DFT results

With r2SCAN, we obtain for NbCuBe (Imma) a net spin moment of 0.00 μB per atom. With r2SCAN, we obtain for NaMgSb (Pnma) a net spin moment of 0.00 μB per atom. Calculations on Na4BN2(N3) (P2/m) with r2SCAN yield a net spin moment of 0.00 μB per atom. Calculations on tetragonal NaCa2Pd3H2 (P4/mmm) with r2SCAN yield a net spin moment of 0.00 μB per atom. Calculations on B2 YCd with r2SCAN yield a net spin moment of 0.00 μB per atom. With HSE06, we obtain for trigonal CuSbTe2 (P3m1) a net spin moment of 0.00 μB per atom. With r2SCAN, we obtain for trigonal RhCuH2 (P3m1) a net spin moment of 0.00 μB per atom. With r2SCAN, we obtain for tetragonal Lu3Ni2B2N3 (I4/mmm) a net spin moment of 0.00 μB per atom. Calculations on AcGaO3 (I4/mcm) with r2SCAN yield a net spin moment of 0.00 μB per atom. With r2SCAN, we obtain for AgSr2YS4 (Cmmm) a net spin moment of 0.00 μB per atom. With r2SCAN, we obtain for orthorhombic SrCaZr2O6 (Pmc21) a net spin moment of 0.00 μB per atom. Calculations on tetragonal SrRhPdH3 (I4mm) with PBEsol yield a net spin moment of 0.00 μB per atom. Calculations on tetragonal LiRuCuSi (P42/mmc) with r2SCAN yield a net spin moment of 0.00 μB per atom. With r2SCAN, we obtain for cubic ZrAuTl (F-43m) a net spin moment of 0.00 μB per atom. Calculations on LiRuIn2 (Fm-3m) with r2SCAN yield a net spin moment of 0.00 μB per atom. Calculations on rhombohedral Ba2PtGa (R3m) with PBEsol yield a net spin moment of 0.00 μB per atom.